Task: estimate the PET-MAD-S 1.6 (machine-learned potential) result for Y2Ga2Se (space group R-3m).
Answer: B0 72 GPa

Q: What does MACE-MPA-0 (machine-learned potential) give for TaWNiAl5 (space group Pmm2)?
A: The B0 is 163 GPa.